m-HfO2, Si_{Hf}-Ti_{Hf} pair, in the q = 0 charge state | DFT (r2SCAN) (remark: such values missed their lab check) | initial-state O 1s binding-energy shift from the perfect crystal (one atom 3.0 Å from the defect's centre): 0.55 eV | initial-state O 1s binding-energy shift from the perfect crystal (one atom 3.2 Å from the defect's centre): -0.53 eV | initial-state O 1s binding-energy shift from the perfect crystal (one atom 3.5 Å from the defect's centre): -0.75 eV | initial-state O 1s binding-energy shift from the perfect crystal (one atom 3.6 Å from the defect's centre): 0.59 eV | initial-state O 1s binding-energy shift from the perfect crystal (one atom 3.7 Å from the defect's centre): 0.64 eV | initial-state O 1s binding-energy shift from the perfect crystal (one atom 4.1 Å from the defect's centre): -0.03 eV
Hf1 O4 Zr1 (space group Pc), Al_{Hf}-Ga_{Hf} pair, defect with net charge -2 in the polar orthorhombic polymorph, (001) planes occupied alternately by hafnium and zirconium | DFT (r2SCAN) (remark: such values missed their lab check) | initial-state O 1s binding-energy shift from the perfect crystal (one atom 2.9 Å from the defect's centre, the 2nd highest in value of 3 sorts there): -0.37 eV | initial-state O 1s binding-energy shift from the perfect crystal (one atom 2.9 Å from the defect's centre, the highest in value of 3 sorts there): -0.19 eV | initial-state O 1s binding-energy shift from the perfect crystal (one atom 3.3 Å from the defect's centre): -0.21 eV | initial-state O 1s binding-energy shift from the perfect crystal (one atom 3.5 Å from the defect's centre): -0.22 eV | initial-state O 1s binding-energy shift from the perfect crystal (one atom 3.7 Å from the defect's centre, the lower in value of 2 sorts there): -0.94 eV | initial-state O 1s binding-energy shift from the perfect crystal (one atom 3.7 Å from the defect's centre, the higher in value of 2 sorts there): -0.44 eV
monoclinic ZrO2 (space group P2_1/c), C_{O}-Ca_{Zr} pair, charge state -2, at the O site coordinated by 3 Zr at 2.05–2.16 Å | DFT (r2SCAN) (remark: such values missed their lab check) | initial-state O 1s binding-energy shift from the perfect crystal (one atom 2.3 Å from the defect's centre): -0.54 eV | initial-state O 1s binding-energy shift from the perfect crystal (one atom 2.4 Å from the defect's centre): -0.70 eV | initial-state O 1s binding-energy shift from the perfect crystal (one atom 2.6 Å from the defect's centre): -0.55 eV | initial-state O 1s binding-energy shift from the perfect crystal (one atom 2.8 Å from the defect's centre): -0.79 eV | initial-state O 1s binding-energy shift from the perfect crystal (one atom 2.9 Å from the defect's centre, the lower in value of 2 sorts there): -0.47 eV | initial-state O 1s binding-energy shift from the perfect crystal (one atom 2.9 Å from the defect's centre, the higher in value of 2 sorts there): 1.33 eV